compound  symmetry  case  functional  remark  surface energy γ [J/m2]
Ni6SnTeSe  I4mm  (100) surface, 7.4 Å film  PBEsol  -  1.36
La3Pd2Au3  Cmcm  (110)-oriented surface, film thickness 7.7 Å  HISS  doubtful: it includes the strain energy of another functional's geometry  1.10
NbW5Mo4  P4/mmm  (110)-oriented surface, film thickness 6.7 Å  HSE06  doubtful: it includes the strain energy of another functional's geometry  3.58
Ti4CN3  P2/c  (110)-oriented surface, film thickness 7.6 Å  PBEsol  -  2.37
Bi2SSe2  Pnma  (001)-oriented surface, film thickness 11.5 Å  MS0  doubtful: it includes the strain energy of another functional's geometry  0.21
MgSnP  P4/nmm  (100)-oriented surface, film thickness 17.5 Å  LDA  doubtful: it includes the strain energy of another functional's geometry  0.54
Ba3Al4  Immm  (100)-oriented surface, film thickness 11.4 Å  PBEsol  -  0.73
RuO3  P6322  (11-20) surface, 4.7 Å film  HSE06  doubtful: it includes the strain energy of another functional's geometry  0.15
Ti4CoSn  P4/mcc  (101)-oriented surface, film thickness 6.0 Å  HSE06  doubtful: it includes the strain energy of another functional's geometry  1.58
BaCuAs  P213  (001)-oriented surface, film thickness 16.5 Å  HSE06  -  0.60
CdZn2SeTe2  I-4m2  (100)-oriented surface, film thickness 6.4 Å  PBEsol+D3  -  0.53
CdZn4SSe4  I-4m2  (100)-oriented surface, film thickness 6.0 Å  PET-MAD-S 1.6 (machine-learned potential)  -  0.47
MnFe2Ni  P3m1  (11-20)-oriented surface, film thickness 4.9 Å  HSE06  doubtful: it includes the strain energy of another functional's geometry  1.34
Pt2AuZn6  C2/m  (001)-oriented surface, film thickness 15.7 Å  r²SCAN+SOC  doubtful: it includes the strain energy of another functional's geometry  1.13
BiAsS3  Pnma  (010)-oriented surface, film thickness 5.7 Å  HISS  doubtful: it includes the strain energy of another functional's geometry  0.22
HgZn4STe4  Imm2  (100) surface, 4.3 Å film  HSE06  -  0.18
Y2Rh2Zn  Immm  (010)-oriented surface, film thickness 11.6 Å  PET-OMat-S (machine-learned potential)  -  1.32
MgY2  Cmcm  (001)-oriented surface, film thickness 8.1 Å  PET-OMAD-S (machine-learned potential)  -  0.87
Y3Au5  P-62m  (10-10) surface, 6.3 Å film  r2SCAN  -  1.26
FrRuF6  R-3m  (11-20)-oriented surface, film thickness 12.2 Å  PBEsol  -  0.07
La5CS4  I4/m  (110)-oriented surface, film thickness 6.4 Å  r2SCAN  -  0.87
Ba2PdO3  Immm  (001)-oriented surface, film thickness 13.2 Å  MACE-MPA-0 (machine-learned potential)  -  0.49
EuVO4  I41/a  (001) surface, 8.5 Å film  PBEsol  -  0.66
LaIr2Al2  P4/nmm  (100)-oriented surface, film thickness 8.5 Å  r²SCAN+D3(BJ)  -  1.92